Calculated properties

Task: estimate the LDA result for monoclinic CdCu2GeSSe3 (Cm).
Answer: formation energy from the elements -0.29 eV/atom

Task: estimate the rVV10 result for kawazulite (Bi2Te2Se).
Answer: frequency of the lowest Γ-point optical mode (negative values denote imaginary frequencies) 36.76 cm-1

Task: estimate the optB88-vdW result for HfZrTiN3 (P63mc).
Answer: mean density of states in a window of roughly ±0.4 eV centred on E_F 0.334 states/eV per atom

Q: What does GGA-PBEsol give for hexagonal Cu3Ru (P-6m2) (remark: without LO-TO splitting)?
A: The maximum zone-center phonon frequency (no LO-TO splitting) is 257 cm-1.

Q: What does HISS give for tetragonal Al6CuIrTi (P4mm)?
A: The calculated bandgap energy is 0.00 eV.

Task: estimate the r2SCAN+D3(BJ) result for monoclinic C2I4S2 (P21/c) (remark: without LO-TO splitting).
Answer: maximum zone-center phonon frequency (no LO-TO splitting) 774 cm-1

Task: estimate the GGA-PBEsol result for MgZn4Se5 (R3m).
Answer: Θ_D (elastic) 261.2 K

Q: What does r²SCAN give for orthorhombic Zn3Au2CuPd6 (Cmmm) (at 20 gigapascals)?
A: The cell volume per atom is 13.3 Å³ per atom.

Q: What does HSE give for tetragonal PtMoW2 (P4/mmm) (remark: doubtful: it includes the strain energy of another functional's geometry)?
A: The formation energy from the elements is 0.02 eV/atom.

Task: estimate the r²SCAN result for 1T-NbTe2 (P-3m1) (at 1 GPa).
Answer: mean density of states in a window of roughly ±0.2 eV centred on E_F 0.618 states/eV per atom and average v_F 4.652 10⁵ m/s

Task: estimate the HSE result for Ba2SrAu (P4/mmm) (remark: without LO-TO splitting).
Answer: maximum zone-center phonon frequency (no LO-TO splitting) 91 cm-1

Task: estimate the LDA result for cubic InPt2Ti (Fm-3m) (fixed TiNi2In cell).
Answer: frequency of the lowest Γ-point optical mode (negative values denote imaginary frequencies) 108.3 cm-1